Simulation summary

The (100) surface of Co1 Hf1 Ni1 Si2 (space group P4/nmm) (slab thickness = 7.4 Å) was studied in r2SCAN, where its electronic density of states near the Fermi level (within about 0.2 eV) equals 0.699 states/eV per atom. Within LDA, the (11-20) surface of MgAl2Si2 (space group P-3m1) (8.1 Å film) is found to have an electronic density of states near the Fermi level (within about 0.2 eV) of 0.132 states/eV per atom. The (100) surface of C49 HfSi2 (slab thickness = 7.3 Å) was studied in r2SCAN, where its electronic density of states near the Fermi level (within about 0.2 eV) equals 0.609 states/eV per atom. Within LDA, the (010) surface of Si2 Ti1 Zr1 (space group Pmn21) (slab thickness = 6.7 Å) is found to have an electronic density of states near the Fermi level (within about 0.2 eV) of 0.561 states/eV per atom. Within WC, a (110) film of CaAu2Cd (about 7 Å thick) (remark: doubtful) is found to have an electronic density of states near the Fermi level (within about 0.2 eV) of 0.430 states/eV per atom. Within PBE, the (110) surface of Co1 Mn1 Sc1 Ta1 (space group P4mm) (slab thickness = 6.5 Å) (remark: doubtful) is found to have an electronic density of states near the Fermi level (within about 0.2 eV) of 1.425 states/eV per atom. The (100) surface of As2 Mo1 Nb1 (space group Imm2) (slab thickness = 10.0 Å) was studied in PBE, where its electronic density of states near the Fermi level (within about 0.2 eV) equals 0.792 states/eV per atom. Ta2Se (space group P4/nmm) was studied in r2SCAN, where its electronic density of states near the Fermi level (within about 0.2 eV) equals 0.537 states/eV per atom. The (001) surface of B11 ZrAg (slab thickness = 13.1 Å) was studied in LDA, where its electronic density of states near the Fermi level (within about 0.2 eV) equals 0.990 states/eV per atom. A slab model of the (10-10) surface of Ni1 Te2 (thickness of about 10 Å, with substitution of the outermost Te by I) was studied in PBEsol, where its electronic density of states near the Fermi level (within about 0.2 eV) equals 0.465 states/eV per atom. Within AM05, the (11-20) surface of N2 Nb1 Zr1 (space group P-6m2) (slab thickness = 6.1 Å) is found to have an electronic density of states near the Fermi level (within about 0.2 eV) of 0.538 states/eV per atom. As1 Nb2 P1 (space group Imm2) was studied in PBE (remark: doubtful), where its electronic density of states near the Fermi level (within about 0.2 eV) equals 0.170 states/eV per atom and its mean Fermi velocity ⟨v_F⟩ equals 3.113 10⁵ m/s.